ThSe2Cl2 (#12), ultrathin sheet, 1 monolayer; HSE06+D3(BJ); calculated Eg (direct) 2.978 eV
Sr3VN3 (#63), Vac_Sr⁰ (site 2 of 2), calculated in a cell of 28 atoms; evGW0@r²SCAN (remark: doubtful); calculated largest spacing between adjacent energy levels near the Fermi level 1.028 eV; calculated highest occupied to lowest unoccupied eigenvalue gap 1.028 eV
Ni2Cu3Al3 (P-62m), neutral Al-on-Ni antisite, 24-atom cell, from the pure elements; SevenNet-0 (machine-learned potential); E_form 1.16 eV
Hf4TiC5 (#87); MACE-MPA-0 (machine-learned potential); softest optical mode frequency at q = 0 (negative if unstable) 149.1 cm-1
Mn3Fe2Co(010) surface (#35), thickness t = 3.9 Å; PBEsol+DMFT (remark: doubtful: the result may owe much to the strain of another method's geometry); max. long-lived d moment (PM state) 3.319 Bohr magnetons; maximum short-time (τ = 0) d-shell moment 3.535 Bohr magnetons
Y6In5Ga (#65); DFT-PBEsol; incompressibility 65 GPa
NiAg8In5 (#38), Zn_In (site 2 of 5), doped with 10% zinc; DFT-r2SCAN (remark: doubtful: the k-mesh, or the interpolation on it, may be too coarse); a 4.614 Å; lattice parameter b 3.111 Å; unit-cell parameter c 35.62 Å
HfSn3S5Se3 (#6); rVV10; incompressibility 34 GPa
antifluorite Mg2Ge (#225), Hf_Mg, 1 of 16 replaced; AM05 (remark: doubtful); net spin magnetic moment per cell 0.005 Bohr magnetons
ZrTa2NbN4 (#99); PET-MAD-S 1.6 (machine-learned potential) (remark: without LO-TO splitting); highest optical phonon frequency at Γ 565 cm-1
Co2NiCu (P3m1); EAM (force field); single-crystal elastic constant C44 54.97 GPa; Poisson's ratio νH in the Hill approximation 0.314; speed of sound (longitudinal, polycrystalline) 5.264 km/s; speed of sound (shear waves, polycrystal) 2.740 km/s; Debye temperature from elastic wave velocities 407.2 K
beta-Mn-type Mo3Al2C(001) surface, thickness t = 5.1 Å; DFT-HSE06; D(E) averaged from about 0.2 eV below to about 0.2 eV above EF 0.524 states/eV per atom
LiMgN(110) surface (#216), thickness t = 5.3 Å; sX-LDA; valence band maximum below the vacuum level 4.49 eV
Zr2AgAl (#123), V_Al⁰, relative to the pure elements, supercell of 32 atoms; r²SCAN+D3(BJ)-ATM; E_form 3.06 eV
Ti6Sn2O (Fm-3m), neutral Sn vacancy, 36-atom cell; DFT-r2SCAN; D(E) averaged from about 0.4 eV below to about 0.4 eV above EF 0.946 states/eV per atom
TiAu2 (#139), Mg_Ti, doped with 20% magnesium; r²SCAN+D3(BJ)-ATM; D(E) averaged from about 0.4 eV below to about 0.4 eV above EF 0.467 states/eV per atom; net spin magnetic moment per cell 0.000 Bohr magnetons; largest atomic spin magnetic moment 0.000 Bohr magnetons